{"compound": "chondrodite F2Mg5O8Si2(100) slab", "system": "top layer Mg, then F, from the bulk band edges", "method": "HSE06", "valence band maximum below the vacuum level [eV]": 7.29}
{"compound": "NbS2F2", "space_group": "P-1", "system": "(2-12) surface, ending in 2 F (out of SF2) over S (out of Nb2S2), SF2, Nb2S (out of Nb2S2), S (out of SF2) and SF2, from the bulk band edges", "method": "r²SCAN+rVV10", "valence band maximum below the vacuum level [eV]": 6.02}
{"compound": "ordered Cs0.75Na0.25Pb(010) slab", "space_group": "Cmcm", "system": "top layer Cs, then 2 Pb, from the bulk band edges", "method": "HSE06", "valence band maximum below the vacuum level [eV]": 2.22}
{"compound": "CaAl4O7", "space_group": "C2/c", "system": "(001) surface, ending in 2 O over O, from the bulk band edges", "method": "r²SCAN", "valence band maximum below the vacuum level [eV]": 8.00}
{"compound": "Ca2Ge3O8(31-1) slab", "space_group": "C2/m", "system": "top layer 2 O, then Ge, from the bulk band edges", "method": "HSE06", "valence band maximum below the vacuum level [eV]": 7.94}
{"compound": "Mg2P2Sr(10-12) slab", "space_group": "P-3m1", "system": "top layer P, then Mg, from the bulk band edges", "method": "r²SCAN", "valence band maximum below the vacuum level [eV]": 4.60}
{"compound": "GeS2Se2Sr2(100) slab", "space_group": "Ama2", "system": "top layer a half-occupied layer of Sr, then Se, from the bulk band edges", "method": "HSE06", "valence band maximum below the vacuum level [eV]": 5.35}
{"compound": "AgAl4InSe8(001) slab", "space_group": "C2", "system": "top layer AgAlSe2, then AlSe, from the bulk band edges", "method": "r²SCAN+rVV10", "valence band maximum below the vacuum level [eV]": 6.74}
{"compound": "ordered AgAlSe1.5S0.5(20-1) slab", "space_group": "C2", "system": "top layer Ag, then S, from the bulk band edges", "method": "r²SCAN", "valence band maximum below the vacuum level [eV]": 5.89}
{"compound": "stannite copper manganese tin selenide(110) slab", "system": "top layer 0.5 Se (out of Cu2Se2), then MnSnSe2, from the bulk band edges", "method": "r²SCAN", "valence band maximum below the vacuum level [eV]": 5.40}
{"compound": "germanium nitride(110) slab", "space_group": "I-43d", "system": "top layer a half-occupied layer of Ge, then Ge and N, from the bulk band edges", "method": "HSE06", "valence band maximum below the vacuum level [eV]": 6.78}
{"compound": "AgCd2InSe4(001) slab", "space_group": "I-42m", "system": "top layer a half-occupied layer of Cd, then 2 Se, from the bulk band edges", "method": "HSE06", "valence band maximum below the vacuum level [eV]": 5.77}
{"compound": "C2FeMgO6(10-2) slab", "space_group": "P-1", "system": "top layer 2 O, then MgFeC2O2, from the bulk band edges", "method": "r²SCAN+U", "valence band maximum below the vacuum level [eV]": 5.88}
{"compound": "NiO12P4Zn(100) slab", "space_group": "C2/c", "system": "top layer O, then PO, from the bulk band edges", "method": "r²SCAN+U", "valence band maximum below the vacuum level [eV]": 9.06}
{"compound": "beryllium diphosphide(111) slab", "space_group": "P4_12_12", "system": "top layer BeP2, then 3 P, from the bulk band edges", "method": "HSE06", "valence band maximum below the vacuum level [eV]": 6.17}
{"compound": "C3H12Li2N6O7S(001) slab", "space_group": "C2/c", "system": "top layer a half-occupied layer of H, then a half-occupied layer of H, HON, H, N, Li, H2O, C3O3N2S, H2O, Li, N, H, HON and 2 H, from the bulk band edges", "method": "r²SCAN+rVV10", "valence band maximum below the vacuum level [eV]": 6.34}
{"compound": "AgGaGeSe4(110) slab", "space_group": "I-4", "system": "top layer a half-occupied layer of Se, then Ge, from the bulk band edges", "method": "r²SCAN+rVV10", "valence band maximum below the vacuum level [eV]": 5.99}
{"compound": "Ca3MgTe4(241) slab", "space_group": "Cmmm", "system": "top layer CaMgTe2 (out of Ca3MgTe4), then Ca3MgTe4, from the bulk band edges", "method": "HSE06", "valence band maximum below the vacuum level [eV]": 5.18}
{"compound": "ordered Sr0.5Ca0.5F2(01-15) slab", "space_group": "R-3m", "system": "top layer F, then Sr, from the bulk band edges", "method": "r²SCAN", "valence band maximum below the vacuum level [eV]": 7.52}
{"compound": "Ba2RuOF6", "space_group": "Cc", "system": "(010) surface, ending in F over F and Ba, from the bulk band edges", "method": "r²SCAN", "valence band maximum below the vacuum level [eV]": 5.48}
{"compound": "BiSiTe3(11-26) slab", "space_group": "P-31m", "system": "top layer 1.5 Te (out of BiSiTe3), then Si0.5Te1.5 (out of BiSiTe3), BiSi0.5Te1.5 (out of BiSiTe3), BiSiTe1.5 (out of BiSiTe3) and BiSiTe3, from the bulk band edges", "method": "r²SCAN+rVV10", "valence band maximum below the vacuum level [eV]": 5.21}
{"compound": "Ba2CaIn2P4(010) slab", "space_group": "C2/m", "system": "top layer Ba2CaIn2P4, then Ba2CaIn2P4, from the bulk band edges", "method": "r²SCAN+rVV10", "valence band maximum below the vacuum level [eV]": 3.68}
{"compound": "Ca3IrO6Sr(010) slab", "space_group": "C2", "system": "top layer Ca2O2, then Ca, from the bulk band edges", "method": "r²SCAN", "valence band maximum below the vacuum level [eV]": 3.32}
{"compound": "β-tin tetraborate(010) slab", "system": "top layer Sn (out of SnB2), then 2 O, 2 B (out of SnB2) and O, from the bulk band edges", "method": "HSE06", "valence band maximum below the vacuum level [eV]": 5.64}
{"compound": "Br4Cs2I2Pd(112) slab", "space_group": "I4/mmm", "system": "top layer Br, then I, from the bulk band edges", "method": "HSE06", "valence band maximum below the vacuum level [eV]": 6.26}
{"compound": "Ca4MgSe5(10-17) slab", "space_group": "R-3m", "system": "top layer a half-occupied layer of Mg, then Se, from the bulk band edges", "method": "HSE06", "valence band maximum below the vacuum level [eV]": 5.21}
{"compound": "Ca6Se5S", "space_group": "C2/m", "system": "(10-1) surface, ending in Ca6Se5S over Ca6Se5S, from the bulk band edges", "method": "HSE06", "valence band maximum below the vacuum level [eV]": 5.21}
{"compound": "PtSe(101) slab", "space_group": "P4_2/mmc", "system": "top layer Se, then 2 Pt, from the bulk band edges", "method": "HSE06", "valence band maximum below the vacuum level [eV]": 6.02}
{"compound": "β-silver bismuth selenide(10-14) slab", "system": "top layer AgBiSe2, then AgBiSe2, from the bulk band edges", "method": "r²SCAN", "valence band maximum below the vacuum level [eV]": 4.53}
{"compound": "TiGeTe6", "space_group": "C2/m", "system": "(100) surface, ending in 2 Te over 2 Te and Te, from the bulk band edges", "method": "r²SCAN+rVV10", "valence band maximum below the vacuum level [eV]": 4.91}
{"compound": "Ba2CaSeO6", "space_group": "Fm-3m", "system": "(111) surface, ending in half a plane of Ca over Ba, from the bulk band edges", "method": "r²SCAN", "valence band maximum below the vacuum level [eV]": 3.09}
{"compound": "BaTm2CoO5", "space_group": "Pnma", "system": "(001) surface, ending in Co over 2 O, from the bulk band edges", "method": "r²SCAN+U", "remark": "4f levels left out", "valence band maximum below the vacuum level [eV]": 4.43}